Calculated properties

Fe4Ni2InGa (P-4m2, no. 115) by r²SCAN -> DOS near E_F (about ±0.2 eV) 0.519 states/eV per atom, spin polarization P close to the Fermi level -32.05 %, maximum spin magnetic moment on a single atom 2.885 μB
YPtAu4 (F-43m, no. 216) by r2SCAN-L -> cell volume per atom 19 Å3/atom
Co2PtAl3 (P3m1, no. 156) by EAM (force field) (remark: doubtful: it relaxed to a cell whose proportions differ from the given one's by over 8%) -> bulk modulus K 103 GPa
ordered Sn0.25Ge0.625Si0.125 (Pmm2, no. 25) by HSE -> theoretical minimum direct band gap 0.337 eV
2H-WSe2 (P63/mmc), +1.12% shear strain between [1-100] and [11-20] by r2SCAN+rVV10 -> theoretical minimum direct band gap 1.598 eV; vs measured: unstrained WSe2 (2H, P63/mmc): smallest direct gap = 1.73 eV
Co4Ag3Al (Cm, no. 8) by MACE-MPA-0 (machine-learned potential) -> cell volume per atom 14 Å3/atom
C6H8N2O2 (P21/c, no. 14), pressurized to 2 GPa by rVV10 -> lowest optical-branch frequency at the BZ center (negative for an imaginary mode) 59.98 cm^-1
BeMg2SeTe2 (Imm2), +2.4% biaxial strain in the (010) plane by r²SCAN -> strong-absorption edge at α = 10 × 10⁴ cm⁻¹ 3.948 eV, spectral reflectance at 589 nm 18.77 %, refractive index n (λ = 589 nm) 2.529, k at 589 nm 0.000, refractive index n (λ = 193 nm) 1.937, k at 193 nm 2.348
Zr8Mo (I4/mmm, no. 139) by r²SCAN -> length of lattice vector a 10.84 Å, cell length c 3.394 Å, density 6.871 g/cm³, mean nearest-neighbor separation 2.963 Å
AgNi3In (P-1, no. 2) by GGA-PBEsol -> E_form 0.1 eV atom⁻¹
VFe2Pt2 (C2/m, no. 12), ε_[010] = -2%, uniaxial by PBEsol+DMFT -> theoretical E_g 0.0 eV
Ni2Pd4Cu3In3 (P3m1, no. 156) by GGA-PBEsol -> cell volume per atom 14 Å3/atom
In5GaP5As (P3m1, no. 156) by LAK -> cell volume per atom 26 Å3/atom
V2Pt2Se5Te3 (P3m1, no. 156), spin-restricted by rev-vdW-DF2 -> DOS near E_F (about ±0.4 eV) 0.687 states/eV per atom, energy difference E − E_FM (reference initialized as FM) 150.6 meV per V atom
PbHfS3 (R-3), +2.25% shear strain between [11-20] and [0001] by HSE -> mean nearest-neighbor separation 2.576 Å, smallest first-neighbour distance of sulfur 2.511 Å, distance from S to its farthest first-shell neighbor 2.580 Å
Sr2Ca2Sb2Se (I4/mmm, no. 139) by GGA-PBEsol -> theoretical minimum direct band gap 0.984 eV